Within r2SCAN on HSE06 geometries, Ti on Zr's site next to a vacancy of O in monoclinic ZrO2 (P21/c) (charge +1, spin 1/2, on the O site with 3 Zr at a mean 2.09 Å, about C1 symmetry, nucleus: Zr with 6 O at 2.00 to 2.25 Å, 3.59 Å from the atom with the most spin) (remark: hardly checked against measurements for such a metal; the isotropic part is numerically unsure by about 3 MHz; the isotropic part lacks core polarization; in a test radical the isotropic part was over 25% off the all-electron value) is found to have an isotropic ⁹¹Zr HFCC of 6.07 MHz. Within DFT (PBEsol), perovskite (BaTiO3)_8 containing 4 Ba-site Sr and 4 Ti-site Zr (stress-free P1 structure, one SQS configuration) (remark: not checked against measurements) is found to have a minimum Γ-point optical phonon wavenumber (40-atom cell, without LO/TO splitting) of 58 cm^-1 and a highest Γ-point optical phonon frequency (40-atom cell, without LO-TO splitting) of 813 cm^-1. Within hybrid DFT (HSE06), Ba on Sc's site in cubic Sc2O3 (Ia-3) (on the 8a site with 6 O neighbours at a mean 2.12 Å) (remark: the host's gap may be too narrow; not checked against measurements) is found to have an ε(-/+) − Ev of 1.20 eV and an Ec − ε(-/+) of 4.52 eV. A Si atom (bonded to 4 O at 1.57 to 1.77 Å; 2.8 Å from the defect's centre; 4.6 Å into the amorphous SiO2 from the interface) at an O vacancy (charge +2; 3.2 Å into the amorphous SiO2 from the interface) in a stack of amorphous InGaZnO4 capped with amorphous SiO2 was studied in HSE06 ΔSCF (remark: atoms' shifts narrowly missed their lab check; one small model of the interface; includes a wider rearrangement of the stack; atoms move off their sites; the frozen core made Si's shifts 12% too large in test molecules; not converged with the cell's size), where its Si 2p binding energy shift relative to the average inside the defect-free amorphous SiO2 equals 1.99 eV. Within RPBE//r2SCAN+rVV10, the ligand transfer F* + TiCl4 → Cl* + TiFCl3, which hands Cl to the added Al atom (originally bonded to 5 F; already with 2 Cl in place of as many F) on α-AlF3(01-12) carrying one AlF3 adspecies (A = 1.92 nm² per surface cell) (remark: not checked against measurements; other bonds change too; the product has a lower form) is found to have an energy change of reaction, separated reactants to products after desorption of 0.60 eV and a product desorption energy of 0.45 eV. Within HSE06 on r2SCAN geometries, an O atom (bonded to 1 Ga and 3 Zn; to 1 Ga and 2 Zn without the defect; 2.63 Å from the defect) at interstitial H (charge -1; as a hydroxyl; nearest metals Zn at 2.2 Å, Zn at 2.3 Å, Ga at 2.4 Å, Ga at 2.5 Å and Zn at 2.6 Å) in a-GaZnO (Ga:Zn = 1:1) (remark: such values missed their lab check; a learned potential made the glass; metals trap two of the electrons; includes a lasting rearrangement of the glass) is found to have a nuclear quadrupole coupling constant C_Q of ¹⁷O of 2.69 MHz. the aqueous equilibrium [ReO3(OH)(H2O)] + C2H5NO2 ⇌ [ReO3(C2H4NO2)(H2O)] + H2O (ligand, in any protonation state: glycinate) was studied in r2SCAN-D4/SMD//B3LYP-D4 with no outer waters (remark: not checked against measurements, and ωB97M-V/SMD's mean absolute error on binding constants is 9.3 log units), where its log K at 25 °C equals 3.6. Within HISS, V_O+H near the interface of the Hf0.5Zr0.5O2/SiO2/Si(001) stack (0.1 Å into the amorphous SiO2 from interface 2, the first interface of SiO2 with Hf0.5Zr0.5O2) (remark: one site in one model; the passivant doesn't stay bonded at the defect; its depth differs with its charge; not checked against measurements) is found to have a binding energy of H relative to a free H atom (positive if bound), charge state +2 before and after binding of 1.10 eV.